Formula & Case & Method & Cu–N(ligand amine) distance (mean) [Å] & ⟨r(Cu–OH2)⟩ [Å] & n$_{HB}$ donated to outer-shell waters & Number of solute–outer water hydrogen bonds with the solute as acceptor \\
\hline
aqueous [Cu(NH2OH)(H2O)5]²⁺ & octahedral, doublet, ligand bound by 1 amine N, protonated at O on N; ligand, in any protonation state: hydroxylamine & B3LYP-D4/C-PCM with 12 explicit outer waters & 2.037 & 2.188 & 9 & 3 \\